Calculated properties

Compound & Space group & Case & Method & Lowest optical phonon frequency at Γ (imaginary shown as negative) [cm^-1] \\
\hline
β-tin & - & - & PBE & 41.93 \\
inverse perovskite SnSr$_{3}$O & - & -2% uniaxial strain along [110] & PBE & 73.36 \\
ZnPtHf$_{2}$ & P4mm & - & MACE-MPA-0 (machine-learned potential) & 84.95 \\
nickel diarsenide & C2/c & +2% uniaxial strain along [001] & PBE & -56.38 \\
Cd$_{4}$TeSe$_{3}$ & P$\bar{4}$3m & - & PBEsol & 35.94 \\
ScBa$_{2}$SbO$_{6}$ & P4/mmm & - & SevenNet-l3i5 (machine-learned potential) & 88.14 \\
Zn$_{2}$EuPAs & P3m1 & - & MACE-MPA-0 (machine-learned potential) & 77.46 \\
wurtzite gallium arsenide & - & +2.4% biaxial strain in the (0001) plane, other dimensions held & GFN1-xTB (tight binding) & 49.77 \\